DFT results

We ran PBE0@PBE on HgZnS₂ (P3m1, #156) (at 1 GPa) and found that its theoretical direct band gap is 1.939 eV.